Task: estimate the HSE06 on r²SCAN geometries result for an O atom (bonded to 1 In and 2 Ga; 3.67 Å from the defect) at an O vacancy holding two H (charge 0; as two H on metals; the missing O was bonded to 2 In and 1 Ga; nearest metals Ga at 1.8 Å, In at 2.3 Å, In at 2.4 Å, Ga at 3.2 Å and Ga at 3.4 Å) in amorphous InGaZnO4 of low density (5.24 g/cm³) (remark: such values missed their lab check; a learned potential made the glass).
Answer: C_Q(¹⁷O) 5.33 MHz